First-principles data

## Zn<sub>4</sub>Se<sub>3</sub>Te (No. 8)
MACE-MPA-0+D3(BJ) (machine-learned potential) results
B<sub>0</sub>: 60 GPa

## CdMg<sub>3</sub>O<sub>4</sub> (No. 115)
PET-OMat-S (machine-learned potential) results
B<sub>0</sub>: 108 GPa

## Ir<sub>4</sub>Ni<sub>2</sub>Ge<sub>3</sub> (No. 38)
PET-OMat-S (machine-learned potential) results
B<sub>0</sub>: 214 GPa

## BaCaHf<sub>2</sub>O<sub>6</sub> (No. 25)
SevenNet-0 (machine-learned potential) results
B<sub>0</sub>: 146 GPa

## InGaAlN<sub>3</sub> (No. 156)
PET-MAD-S 1.6+D3(BJ) (machine-learned potential) results
B<sub>0</sub>: 180 GPa

## ScInAl<sub>2</sub>N<sub>4</sub> (No. 82)
PBEsol results
B<sub>0</sub>: 168 GPa

## PbSe (No. 63)
vdW-DF-cx results
B<sub>0</sub>: 40 GPa
experiment: PbSe (Fm-3m): bulk modulus = 54.1 GPa (298 K)

## fcc Rh
GFN1-xTB (tight binding) results
B<sub>0</sub>: 193 GPa
experiment: bulk modulus = 266.5 GPa (300 K)